{"compound": "amorphous SiO2 with 4.1 OH per nm²", "system": "tricarbonyl(cycloheptatriene)molybdenum adsorbed on a full inhibitor layer of acetic acid (bound by AcOH + OH* → C2H3O2* + H2O; 3.4 per nm²), less one molecule per cell,, 1.45 nm² cell", "method": "optB88-vdW//r2SCAN+rVV10", "remark": "not checked against measurements; one patch of a glass that a learned potential made; the slab has a lower form", "adsorption energy of the intact molecule, negative when bound [eV]": -1.00}
{"compound": "non-crystalline HfO2 with 6.7 surface OH groups per square nanometer", "system": "hexanethiol adsorbed, 1.19 nm² cell", "method": "ωB97M-V//r2SCAN+rVV10", "remark": "not checked against measurements; one patch of a glass that a learned potential made", "adsorption energy of the intact molecule, negative when bound [eV]": -1.33}
{"compound": "β-Si3N4(0001) with 6.0 OH and 6.0 NH per nm²", "system": "tetrakis(dimethylamido)hafnium adsorbed on a full inhibitor layer of bis(dimethylamino)dimethylsilane (bound by SiMe2(NMe2)2 + H* → SiC4H12N* + C2H7N; 2.0 per nm²), 1.50 nm² cell", "method": "optB88-vdW//r2SCAN+rVV10", "remark": "not checked against measurements; the slab has a lower form", "adsorption energy of the intact molecule, negative when bound [eV]": -0.80}
{"compound": "H/O/TiN(111) with a full O layer on the next-layer N sites and an H:O ratio of 1:3, H sitting on O", "system": "bis(cyclopentadienyl)cobalt adsorbed, 0.93 nm² cell", "method": "optB88-vdW//r2SCAN+rVV10", "remark": "not checked against measurements", "adsorption energy of the intact molecule, negative when bound [eV]": -1.08}
{"compound": "bare (110) face of molybdenum", "system": "(diisopropylamino)silane adsorbed on a full inhibitor layer of butanethiol (bound by BuSH → C4H9S* + ½ H2; 5.9 per nm²), less one molecule per cell,, 1.54 nm² cell", "method": "r2SCAN+rVV10", "remark": "not checked against measurements", "adsorption energy of the intact molecule, negative when bound [eV]": -0.40}
{"compound": "bare Ru(0001)", "system": "bis(2,4-dimethylpentadienyl)ruthenium adsorbed on a full inhibitor layer of acetic acid (bound by AcOH → C2H3O2* + ½ H2; 7.6 per nm²), less one molecule per cell,, 1.57 nm² cell", "method": "rev-vdW-DF2//r2SCAN+rVV10", "remark": "not checked against measurements", "adsorption energy of the intact molecule, negative when bound [eV]": -0.49}
{"compound": "bare (111) face of platinum", "system": "bis(cyclopentadienyl)dimethylhafnium adsorbed, 1.07 nm² cell", "method": "r2SCAN+rVV10", "remark": "a lower, reacted state exists; its electronic state is in doubt", "adsorption energy of the intact molecule, negative when bound [eV]": -2.18}
{"compound": "bare (110) face of tungsten", "system": "tetrakis(dimethylamido)hafnium adsorbed on a full inhibitor layer of hexanethiol (bound by HexSH → C6H13S* + ½ H2; 6.1 per nm²), 1.48 nm² cell", "method": "optB88-vdW//r2SCAN+rVV10", "remark": "not checked against measurements", "adsorption energy of the intact molecule, negative when bound [eV]": -0.57}
{"compound": "non-crystalline Ta2O5 with 4.7 surface OH groups per square nanometer", "system": "bis(acetylacetonato)dicarbonylruthenium adsorbed, 1.27 nm² cell", "method": "r2SCAN+rVV10", "remark": "not checked against measurements; crowded by its periodic images; one patch of a glass that a learned potential made; the slab has a lower form", "adsorption energy of the intact molecule, negative when bound [eV]": -1.73}
{"compound": "amorphous WO3 with an OH density of 4.1 nm⁻², as a model of native W oxide", "system": "HfCl4 adsorbed on a full inhibitor layer of acetic acid (bound by AcOH + OH* → C2H3O2* + H2O; 3.4 per nm²), 1.46 nm² cell", "method": "r2SCAN+rVV10", "remark": "not checked against measurements; one patch of a glass that a learned potential made", "adsorption energy of the intact molecule, negative when bound [eV]": -1.44}
{"compound": "non-crystalline TiO2 with 4.1 surface OH groups per square nanometer", "system": "MoO2Cl2 adsorbed on a full inhibitor layer of 3-hexyne (bound by hexyne + H* → C6H11*; 2.7 per nm²), less one molecule per cell,, 1.46 nm² cell", "method": "optB88-vdW//r2SCAN+rVV10", "remark": "not checked against measurements; includes a rearrangement of the surface; one patch of a glass that a learned potential made", "adsorption energy of the intact molecule, negative when bound [eV]": -0.99}
{"compound": "bare (111) face of copper", "system": "HfI4 adsorbed on a full inhibitor layer of butanethiol (bound by BuSH → C4H9S* + ½ H2; 6.1 per nm²), 1.48 nm² cell", "method": "r2SCAN+rVV10", "remark": "not checked against measurements", "adsorption energy of the intact molecule, negative when bound [eV]": -0.39}